crystal	symmetry	case	method	remark	result
α-cristobalite SiO2(101) slab bearing 4.9 single silanols (≡Si-OH) per square nanometer of surface	-	band of the antisymmetric Si-O stretch of O bonded to two Si (one mode per cell) at the reacting site after the step O-H* + SiMe3Cl → O-SiMe2Cl* + CH4, 1.6 nm² cell	DFT-PBEsol	the product may have lower forms	average length of the stretching bonds 1.629 angstrom
clean C54-TiSi2(001)	-	O atom (bonded to H and O, and to Ti of the surface) of intact adsorbed H2O2, coverage 0.64 per nm²	r2SCAN on r2SCAN+rVV10 geometries	the thin slab distorts; the surface is metastable, as it has a lower form; at best metastable, as a reacted form is lower	Bader charge on O in the ground state -0.77 e; QTAIM charge of O in the presence of the core hole, including the hole's charge -0.65 e; change in adsorbate Bader electron population from the ground state to the core-hole state (overestimates electron transfer) 0.89
hexafluoroacetylacetone (enol) adsorbed on bare β-Mo2N(001)	-	coverage 0.69 per nm², intact	rev-vdW-DF2	the same calculation in r2SCAN+rVV10 missed its lab check; the surface is metastable, as it has a lower form	adsorbate binding energy Eb (more negative = stronger binding) -3.53 eV
ferroelectric o-phase (Pca21) Hf0.5Zr0.5O2 (001) layer between two grounded B-terminated ZrB2 (0001) contacts	-	8 cation planes thick, ordered alloy, AlB2-type ZrB2 strained to fit the film, abrupt single-domain model, polarization counted from cubic fluorite	r2SCAN+rVV10	not checked against measurements	out-of-plane polarization change ΔPz from cubic fluorite to the film-center structure at zero field 62.8 μC/cm2; electric displacement field at the center of the film 63.8 μC/cm2; out-of-plane strain at the film center relative to bulk with the same in-plane lattice parameters -0.6 %; bulk-averaged out-of-plane polar cation–anion offset Δz_bulk 0.29 angstrom
monoclinic HfO2	P21/c	Cr_Hf, charge -1, spin 3/2, about C1 symmetry, nucleus: O with 1 Cr at 1.94 Å and 2 Hf at 2.04 to 2.05 Å, 1.94 Å from the atom with the most spin	DFT-HSE06	-	p contribution to the site's PAW-sphere spin magnetisation -0.011 electrons
tetragonal (P42/nmc) ZrO2 with Ba on 3.12% of the cation sites and compensating vacancies on 1.56% of the O sites	-	clamped to the polar phase's (001) plane at -1% biaxial strain, in its own lowest orientation, one quasi-random Zr31BaO63 cell	r2SCAN+rVV10	-	average Bader charge of Ba 1.53 e; average Bader charge of Zr 2.69 e; average Bader charge of O -1.35 e
a-InGaZnO4 cooled at a rate of 270 × 10¹² K/s	-	H atom (neighbours Ga at 1.80 Å (which has 4 O), In at 1.96 Å (4 O); nearest O at 2.54 and 2.65 Å) at an O vacancy holding one H (charge +1; as H on metal; the missing O was bonded to 1 In, 1 Ga and 1 Zn; nearest metals Ga at 2.0 Å, In at 2.1 Å, Zn at 2.7 Å, In at 3.1 Å and Ga at 3.4 Å)	LAK on r2SCAN geometries	such values missed their lab check, which had only other elements; a learned potential made the glass	C_Q (e²qQ/h) of ²H 0.060 MHz; quadrupole asymmetry parameter η 0.16
otherwise H-covered Si(001)-2×1, with one C atom as the first atom's partner in its dimer	-	reaction Cl* + H* → HCl(g) (recombinative desorption) at neighbouring atoms of two dimers in one row (Si-Cl and Si-H), 2.36 nm² cell	transition-state theory on HSE06-D3(BJ)//r2SCAN+rVV10 with a ωB97M-V cluster correction	r2SCAN+rVV10 missed its lab check on barriers; a state with two lone dangling bonds may have a lower, spin-polarized form; the saddle may be that of another motion	log k (base 10, s⁻¹), 400 °C -9.8; log k (base 10, s⁻¹), 600 °C -4.1; log k (base 10, s⁻¹), 800 °C -0.5; log k (base 10, s⁻¹), 1000 °C 1.9
B-doped antipolar orthorhombic Pbca Hf0.5Zr0.5O2 with 6.25% B on the cation sites and 1.56% charge-compensating O vacancies on the O sites	-	stress-free, one quasi-random Hf15Zr15B2O63 cell	HSE06 on r2SCAN+rVV10 geometries	not checked against measurements	highest occupied electronic level measured from that of the polar Pca2_1 structure, with energies lined up at the anions 0.05 eV; conduction band minimum relative to that of the polar Pca21 phase (aligned at the anions) -0.04 eV
Ta2Si	I4/mcm	Ta_i	r2SCAN + transition-state theory with r2SCAN vibrations	this method missed its lab check on diffusion in compounds; its lowest form is Ta on Si's site plus Si interstitial	log10 of the basal-plane defect diffusion coefficient in cm²/s at 300 °C -14.9
wurtzite ZnO(0001) surface hydroxylated with 5.6 OH/nm² at bridging sites	-	reaction MoO2Cl2 → MoO2Cl* + Cl*, 1.08 nm² cell	r2SCAN+rVV10	not checked against measurements; other bonds change too; the polar slab has an unscreened field	reaction energy to the adsorbed products, relative to the separated reactants -3.61 eV
a-In-Zn-O (cation ratio In:Zn = 1:1)	-	O atom (bonded to 2 In and 2 Zn; 2.47 Å from the defect) (the lower in shift of 2 such) at interstitial H (charge -1; as H on metal; nearest metals Zn at 1.7 Å, Zn at 1.8 Å, In at 2.8 Å, Zn at 2.9 Å and Zn at 3.1 Å)	DFT-r2SCAN	not checked against measurements; a learned potential made the glass; usually not the lowest form at this charge; without the cell's charged background, about 0.2 eV higher per unit of positive charge; with the core hole its sign may differ	initial-state ΔBE(O 1s) vs. the O mean in the defect-free film -0.25 eV; initial-state O 1s core-level binding energy shift relative to the same atom in the defect-free structure -0.22 eV
Si(111) surface with each outermost Si atom capped by one H atom	-	Hf atom (in Cl3Hf; bonded to 3 Cl, and to Si of the surface) of the adsorbed product of the step Si-H* + HfCl4 → Si-HfCl3* + HCl, coverage 0.87 per nm²	r2SCAN on r2SCAN+rVV10 geometries	the product may have lower forms; less sure, as electrons probably drifted into a level that the hole pulls down	QTAIM charge of Hf in the presence of the core hole, including the hole's charge 1.82 e; change in adsorbate Bader electron population from the ground state to the core-hole state (overestimates electron transfer) 0.74
amorphous InGaZnO_x (In/Ga/Zn molar ratio 1/1/4)	-	In atom (with a share of the trapped electrons; neighbours O at 2.12, 2.16, 2.29 and 2.36 Å; nearest metal Zn at 2.80 Å; 4.91 Å from the defect) at an O vacancy holding one H (charge -1; as H on metal; the missing O was bonded to 4 Zn; nearest metals Zn at 1.9 Å, Zn at 2.1 Å, Zn at 2.1 Å, Zn at 2.8 Å and Zn at 3.0 Å)	HSE06 on r2SCAN geometries	such values missed their lab check, which had only other elements; a learned potential made the glass; it may ionize in a larger cell; metals trap two of the electrons, and in HSE06 such forms are almost never as stable as charge +1	¹¹⁵In nuclear quadrupole coupling constant (C_Q) -280 MHz; quadrupole asymmetry parameter η 0.18
reaction Ru(C6H6)(tmm)* → Ru(CH2C(CH)CH2)(C6H6)* + H* on Ru(0001) precovered with 12.6 O per nm²	-	1.59 nm² cell, tmm: trimethylenemethane	rev-vdW-DF2	this method missed its lab check on clean surfaces' barriers; includes a transfer of charge that depends on the cell, and is probably overstated; the barrier may be too low, as DFT didn't follow the whole path	energy barrier for the surface reaction from the adsorbed initial state 1.12 eV
amorphous In-Ga-Zn oxide (In:Ga:Zn = 5:1:3)	-	O atom (bonded to 2 In and 2 Zn; 2.77 Å from the defect) at an O vacancy holding one H (charge -1; as H on metal; the missing O was bonded to 3 In and 1 Zn; nearest metals In at 1.7 Å, Zn at 2.1 Å, In at 2.5 Å, In at 2.6 Å and In at 3.4 Å)	LAK on r2SCAN geometries	such values missed their lab check; a learned potential made the glass; it may ionize in a larger cell; metals trap two of the electrons, and in HSE06 such forms are almost never as stable as charge +1	¹⁷O C_Q -3.39 MHz
gaseous Ta(NtBu)(NEtMe)3	-	name: (tert-butylimido)tris(ethylmethylamido)tantalum (TBTEMT)	ωB97M-V//ωB97X-D3(BJ)	not checked against measurements	vertical ionization energy 7.48 eV; adiabatic IP 6.96 eV
silicon–hydrogen bond hydrolysis in SiHF2-H by liquid water	-	3 further explicit waters, in pure water, an alternative to the lowest path found, associative path	LC-ωPBE-D3(BJ)/SMD//B3LYP-D4	this method missed its lab check; rough, as a constrained structure stands in for a saddle	maximum Gibbs energy rise from the reactants or any minimum to a later transition state at 25 °C 66.7 kJ/mol
twin boundary in MoP (WC-type, twin plane (40-43))	-	-	DFT-r2SCAN	-	smallest distance between two Mo atoms 2.88 angstrom; shortest molybdenum-phosphorus distance 2.36 angstrom; smallest distance between two P atoms 2.19 angstrom
RhCl(CO)2* dissociation into RhCl(CO)* and CO* on Cl-precovered Rh(111) (6.0 Cl/nm²)	-	1.01 nm² cell	optB88-vdW//rev-vdW-DF2	the same calculation in rev-vdW-DF2 missed its lab check on clean surfaces' barriers	transition-state energy relative to that on the clean surface, both referenced to the gas phase 1.35 eV
gaseous TaHCl3⁻	-	triplet, anion of: trichlorohydridotantalum	B2GP-PLYP-D3(BJ)//ωB97X-D3(BJ)	the singlet is spin-contaminated, so the true gap is probably about twice this	S–T gap E_singlet − E_triplet (without ZPVE) 0.29 eV
bare RuAl(110)	-	O atom (in C4O4W; bonded to C, and to Ru of the surface; O-C 1.22 Å, O-surface Ru 2.27 Å) of reacted W(CO)6 (split into C4O4W (on Al and Ru) and 2 × CO (on Ru)), coverage 1.00 per nm²	r2SCAN on r2SCAN+rVV10 geometries	other products may be lower	Bader charge on O in the ground state -1.16 e; QTAIM charge of O in the presence of the core hole, including the hole's charge -0.76 e; change in adsorbate Bader electron population from the ground state to the core-hole state (overestimates electron transfer) 0.86
amorphous In-Ga-Zn oxide (In:Ga:Zn = 1:2:1)	-	O atom (neighbours Ga at 1.86 Å (which has 5 O), Zn at 1.95 Å (4 O), In at 2.08 Å (5 O); 3.62 Å from the defect) at an O vacancy holding one H (charge -1; as H on metal; the missing O was bonded to 1 In, 2 Ga and 1 Zn; nearest metals Zn at 1.8 Å, In at 2.2 Å, Ga at 2.4 Å, Ga at 3.1 Å and Zn at 3.4 Å)	DFT-r2SCAN	such values missed their lab check; a learned potential made the glass; it may ionize in a larger cell; metals trap two of the electrons, and in HSE06 such forms are almost never as stable as charge +1	¹⁷O C_Q 4.10 MHz; quadrupole asymmetry parameter η 0.19
Cu on the Al sublattice at the Σ5 (310)[001] symmetric tilt GB of Cu3Au-type Al3Sc	-	substituting on the most compressed Al site, one solute atom per 1.06 nm²	DFT-r2SCAN	not checked against measurements	segregation energy relative to a substitutional site in bulk Al3Sc (negative = favorable segregation) -0.35 eV